Calculated properties

Mn2RuGe (space group F-43m, No. 216) was studied in r²SCAN, where its theoretical Eg equals 0.00 eV. CsCr4O8 (space group I4/m, No. 87) was studied in r²SCAN+U, where its magnetic moment per atom equals 0.69 μB per atom. Within r²SCAN, Na2CrO4 (space group I-4, No. 82) is found to have a ΔEf of -1.98 eV/atom. Experimentally, Na2CrO4 (Cmcm) has a formation enthalpy of -1342.2 kJ/mol (298 K). stannite CuZn2GaSe4 (space group I-42m) was studied in r²SCAN, where its r2SCAN high-frequency relative permittivity equals 7.61. Within GGA-PBE, defect chalcopyrite CdAl2S4 (space group I-4, No. 82) is found to have a magnetic moment per atom of 0.00 μB per atom. Sc2Mo2AlC3 (space group P6_3/mmc, No. 194) was studied in r²SCAN, where its V/N equals 12.8 Å^3/atom. perovskite CaTcO3 was studied in HSE06, where its theoretical smallest valence-to-conduction band separation at the same k-point equals 2.63 eV. Within r²SCAN, CaFeSiO5 (space group C2/c, No. 15) is found to have a maximum altermagnetic splitting ΔE_max of 0.33 eV, an average altermagnetic (AM) splitting of opposite-spin bands of 0.071 eV and an E(lowest non-altermagnetic order) − E(lowest altermagnetic order) of 3.8 meV per magnetic atom.